Simulation summary

Calculations on the reaction Hf-O + NH3 → Hf-NH2 + H-O of one molecule with one Hf-O bond in a-HfAl₂O₅ (single site chosen for low TS energy, bond length: 1.95 Å, attacked Hf coordination: 6 O, leaving O coordination: 1 Al + 1 Hf, bond angle at that O: 161°) with PBE0-D3(BJ) on r2SCAN+rVV10 geometries (remark: the same calculation in r2SCAN+rVV10 missed its lab check on reaction energies; a learned potential made the glass; other bonds change too; the search is unsure in glasses with a metal; the attacked bond doesn't fully break; includes a lasting rearrangement of the glass) yield a product-state energy with the free molecule plus empty glass as the zero of energy (negative = more stable) of 0.17 eV.

Calculations on Si₂H₆* → SiH₃SiH₂* + H* on Co/Si-terminated CoSi(100) with 2.6 acac per nm² (1.56 nm² cell, acac: acetylacetonate) with rev-vdW-DF2 (remark: not checked against measurements; the surface itself rearranges; the layer rearranges into a higher form than its reference, and a lower one may exist; it may split as it lands) yield a surface reaction energy ΔE, each adsorbate in its own cell of -0.42 eV.

With r2SCAN+rVV10, we obtain for the reaction NH3(g) → NH2* + H* (dissociative adsorption; NH2 goes to the Ga atom and H to the N atom) at two bonded surface atoms (bare Ga and bare N) on clean GaN(10-10), with one Si atom in the nearest like top site that isn't bonded to the site (1.32 nm² cell) (remark: not checked against measurements) an energy of the product relative to the separated reactants of -2.11 eV.

With rev-vdW-DF2 on r2SCAN+rVV10 geometries, we obtain for the reaction Si-H + H2S → Si-SH + H2 of one molecule with one Si-H bond in hydrogenated amorphous silicon, with 10% H (modelled as H12Si108) (mean over 3 typical bonds) (remark: the same calculation in r2SCAN+rVV10 missed its lab check on reaction energies; a learned potential made the glass; some cells of the glass have a lower form) a reaction energy ΔE (from the isolated molecule and bare glass, byproduct released as gas, negative if favorable) of -0.20 eV.